DFT results

hybrid DFT (HSE06) gives V_O–2H complex near the interface of a-HfO2 on a-Al2O3 (0.1 Å into the amorphous Al2O3 from interface 1) (remark: one site in one model; a metastable level; includes a wider rearrangement of the stack; this method missed its lab check) a +2/+1 trap level above the valence band edge of amorphous HfO2 of 5.24 eV and a +1/0 trap level above the valence band edge of amorphous HfO2 of 2.25 eV.